Task: estimate the DFT (r2SCAN) result for a CaAu2Ge2(101) slab (I4/mmm) (terminated by half a layer of Ca over Au).
Answer: work function 3.53 eV

Q: What does DFT (r2SCAN) give for the (001) surface of Sr3Ca3Au4 (Amm2) (ending in Au over Sr)?
A: The work function is 3.01 eV.